DFT results

Compound, Space group, Theory, Computed band-gap energy [eV]
monoclinic TaNb₂VO₁₀, "Pm, #6", HSEsol, 2.87